## TlLaGeS₄ in P2₁/m, monoclinic
r2SCAN+rVV10 shifted to the HSE06 gap results
direct absorption onset at α = 1 μm⁻¹: 3.42 eV
calculated absorption onset relative to the band gap: 0.53 eV
direct absorption onset at α = 10 μm⁻¹: 3.94 eV
direct absorption coefficient at 589 nm: 0.00 per μm
ideal PCE at 0.5 μm absorber thickness (direct transitions only): 2.0 %

## LaAg₂Al₄ in Cmmm, orthorhombic
r²SCAN results
density of states at the Fermi energy: 0.44 per eV per atom

## BaTcO4Br in C2/m
r2SCAN+rVV10 results
ΔE(VB1–VB2): 0.38 eV

## Sc3RuRh2Ga3 in P-62m
r²SCAN results
nearest-neighbour bond length d(Ru–Ga): 2.58 Å
nearest-neighbour bond length d(Rh–Ga): 2.66 Å
nearest-neighbour bond length d(Sc–Rh): 2.77 Å

## La₅Co₂Zn₂ in Cmce, orthorhombic
r²SCAN results
interband part of Im ε(ω) at a photon energy of 0.5 eV: 86
interband part of Im ε(ω) at a photon energy of 0.75 eV: 63
interband part of Im ε(ω) at a photon energy of 1 eV: 49
interband part of Im ε(ω) at a photon energy of 1.25 eV: 38
interband part of Im ε(ω) at a photon energy of 1.5 eV: 31
interband part of Im ε(ω) at a photon energy of 2 eV: 23

## Y₂MgCu₄Ga₃ in P-4m2, tetragonal
r²SCAN results
reflection dip wavelength λ_dip: 440 nm
dip reflectivity R_dip: 38 %

## SnGeSiO₆ in P312, trigonal
r²SCAN results
Sn 5s orbital occupancy per atom: 0.7
occupied Sn 5s band center relative to the valence band maximum: -7.19 eV
Sn 5p orbital occupancy per atom: 0.9
occupied Sn 5p band center relative to the valence band maximum: -4.60 eV
Ge 4s orbital occupancy per atom: 0.6
occupied Ge 4s band center relative to the valence band maximum: -7.78 eV

## RbNa₂Pu₂O₇ in Cmcm, orthorhombic
r²SCAN results
formation energy per atom: -2.53 eV/atom